Q: What does r2SCAN+rVV10 give for the reaction O-MoCl4* + H2O + H2O → O-MoCl3(OH)* + HCl + H2O (co-reactant's ligand exchange; following O-H* + MoCl5 → O-MoCl4* + HCl; the grafted Mo is bonded to one O of the surface) on α-cristobalite SiO2(101) terminated by 4.9 non-geminal single silanol groups per nm² (1.63 nm² supercell) (remark: the saddle may be that of another motion)?
A: The zero-point correction to the activation barrier (from an intermediate) is -0.09 eV and the ZPE correction to the transition state energy, referenced to the separated reactants is 0.07 eV.

Q: What does r2SCAN+rVV10 give for the reaction MoOF4 → MoOF3* + F* on hydroxylated monoclinic ZrO2(-111), with 4.5 bridging OH per nm² (1.33 nm² cell) (remark: not checked against measurements)?
A: The reaction energy before product desorption, relative to the separated reactants is -1.77 eV.

Task: estimate the r2SCAN result for AlN, layered hexagonal, buckling suppressed by constraint, Ge dopant on 12.5% and compensating V_cation on 4.17% of cation sites (zero pressure, one Al40Ge6N48 SQS) (remark: not checked against measurements).
Answer: a 3.290 Å and c-axis lattice constant 4.193 Å

Task: estimate the ωB97M-V/SMD//B3LYP-D4 with 12 explicit outer waters result for the aqueous complexation reaction [Bi(H2O)8]³⁺ + C5H7O2⁻ = [Bi(C5H7O2)(H2O)6]²⁺ + 2 H2O (ligand, in any protonation state: acetylacetonate) (remark: this method missed its lab check; the method's mean absolute error on like measurements is 1.8 log units).
Answer: log10 of the complex formation constant at 25 °C 10.2 and standard free energy of reaction (ΔG°_r, 25 °C) -58.1 kJ/mol

Task: estimate the LAK on r2SCAN geometries result for a Ga atom (bonded to 4 O; 3.48 Å from the defect) at interstitial H (charge -1; as a hydroxyl; nearest metals Zn at 2.3 Å, In at 2.5 Å, In at 2.6 Å, In at 3.0 Å and Ga at 3.5 Å) in amorphous InGaZnO4 of low density (5.53 g/cm³) (remark: such values missed their lab check; a learned potential made the glass; metals trap two of the electrons, and in HSE06 such forms are almost never as stable as charge +1; includes a lasting rearrangement of the glass).
Answer: nuclear quadrupole coupling constant C_Q of ⁷¹Ga -23.2 MHz

Task: estimate the HISS result for V_O near the interfaces of a HfO2/SiO2 bilayer on Si(110) (1.2 Å into the amorphous SiO2 from interface 1, the upper (110) face of Si against SiO2, total charge 0, reaction: Si-Si + H2 → Si-H + H-Si) (remark: one path at one site in one model; not checked against measurements).
Answer: ΔE_IS vs. neutral site + H2(g) 0.50 eV, TS energy referenced to the separated reactants, neutral site and gas-phase H2 1.95 eV and E_FS − E(site⁰) − E(H2, gas) -1.00 eV

Task: estimate the r2SCAN result for the F_i–Sn_Hf center in baddeleyite-type hafnium oxide (q = -3) (remark: such values missed their lab check, which had only other elements).
Answer: initial-state Hf 4f core-level shift ΔE_B with respect to the perfect crystal for the atom at 2.7 Å from the defect centre -0.58 eV, initial-state Hf 4f core-level shift ΔE_B with respect to the perfect crystal for the atom at 3.2 Å from the defect centre -0.36 eV and initial-state Hf 4f core-level shift ΔE_B with respect to the perfect crystal for the atom at 3.8 Å from the defect centre -0.45 eV

Task: estimate the ωB97M(2)//PBE0-D3(BJ) result for the gas-phase reaction ZrCl3(StBu) → ZrCl3(SH) + Me2C=CH2 (remark: not checked against measurements).
Answer: ΔH‡ (298 K), one step 164.2 kJ/mol